We ran hybrid DFT (HSE06) on a Ga vacancy near the interface of Si3N4 on the polar faces of Al0.25Ga0.75N (3.9 Å into the Al0.25Ga0.75N from interface 2, the N face, (000-1), of Al0.25Ga0.75N against Si3N4, at a site bonded to 4 N) (remark: one site in one model; the defect moves or rebonds away from this site) and found that its net spin magnetic moment in charge state +2 is 1 Bohr magnetons, its nearest N–N spacing across the vacancy for q = +2 is 1.42 Å and its highest Hirshfeld atomic spin density, on N, q = +2 is 0.59 Bohr magnetons.